Computed values

At the RPBE level, a single Ge atom adsorbed on Ir(111) (remark: not checked against measurements) shows an adsorption energy from the free atom (negative if bound) of -4.532 eV.
According to r²SCAN+rVV10, the reaction Si-F + H2O → Si-OH + HF of one molecule with one Si-F bond in fluorosilicate glass (SiOF) with 7% F (modelled as Si36F8O68) (at one 1.58 Å bond picked for a low transition state, with the attacked Si bonded to 1 F and 3 O, and the leaving F to 1 Si) (remark: not checked against measurements; the glass is a bond-switching model) has an energy of the molecule beside the bond before it reacts (relative to the free gas and the empty glass) of 0.23 eV.
According to r²SCAN+rVV10//rev-vdW-DF2, atomic H coadsorbed with a pre-existing Si adlayer (4.8 atoms nm⁻²) on Si-terminated tetragonal MoSi2(112) (lateral cell area: 1.24 nm²) (remark: the same calculation in rev-vdW-DF2 missed its lab check on clean surfaces) has a formation energy (against H2(g)) of -0.60 eV and a change in adsorption energy from the clean surface (positive if weaker) of 0.03 eV.
According to HSE06, a titanium interstitial in 4H-SiC (4H polytype, charge +2, spin 1, about C3v symmetry, nucleus: Si with 4 C at 1.84 to 1.97 Å and 1 Ti at 2.52 Å, 2.52 Å from the atom with the most spin, mean of 3 alike) (remark: the isotropic part lacks core polarization) has an isotropic ²⁹Si hyperfine coupling a of 9.21 MHz and an axial ²⁹Si hyperfine coupling b (A∥ = a + 2b) of 0.28 MHz.
At the transition-state theory on ωB97M-V//r²SCAN+rVV10 level, the reaction Mo(cht)(CO)3 → Mo(cht)(CO)2* + CO (Mo(cht)(CO)3 = tricarbonyl(cycloheptatriene)molybdenum) at a full inhibitor layer of bis(dimethylamino)dimethylsilane (bound by SiMe2(NMe2)2 + H* → SiC4H12N* + C2H7N; 2.1 per nm²) on amorphous SiO2 with 4.1×10¹⁴ OH/cm² (lateral cell area 1.45 nm², under 10 Pa of gas) (remark: not checked against measurements; an unconfirmed saddle; one patch of a glass that a learned potential made; other bonds change too; the slab has a lower form; with estimated vibrations) shows a log10 of the net rate per site in s⁻¹, ignoring competing reactions (150 °C) of -16.8, a log10 of the net rate per site in s⁻¹, ignoring competing reactions (250 °C) of -13.9 and a log10 of the net rate per site in s⁻¹, ignoring competing reactions (350 °C) of -11.8.
At the r²SCAN on HSE06 geometries level, substitutional nitrogen on the oxygen site in bixbyite In2O3 (space group #206) (charge 0, spin 1/2, about C1 symmetry, nucleus: O with 4 In at 2.11 to 2.27 Å, 2.88 Å from the atom with the most spin) (remark: in a test radical the isotropic part was over 25% off the all-electron value) shows an isotropic ¹⁷O hyperfine coupling a of -10.7 MHz and an axial ¹⁷O hyperfine coupling b (A∥ = a + 2b) of -8.52 MHz.
According to r²SCAN+rVV10//rev-vdW-DF2, the reaction AlH3(N(CH3)3)* → AlH2(N(CH3)3)* + H* on Ru(0001) precovered with 13.8 Al per nm² (lateral cell area: 1.02 nm²) (remark: the same calculation in rev-vdW-DF2 missed its lab check on clean surfaces' barriers; the surface itself rearranges; no saddle, as the path falls straight to the products; further bonds break past the saddle; the top lies below the separated reactants or products) has an energy of the proposed path's top relative to the gas-phase reactant of -1.58 eV.
According to r²SCAN+rVV10, the noncentrosymmetric orthorhombic Pca2₁ polymorph of Hf0.5Zr0.5O2 (biaxially strained (+1%) (011) film, one Hf16Zr16O64 special quasi-random supercell, monodomain state, direction 1 the long axis and direction 3 the polar axis, with P measured from fluorite) (remark: not checked against measurements) has an elastic constant C11 of 352 GPa, an elastic constant C22 of 387 GPa, an elastic constant C33 of 381 GPa, an elastic constant C23 of 122 GPa, an elastic constant C13 of 97 GPa and an elastic constant C12 of 132 GPa.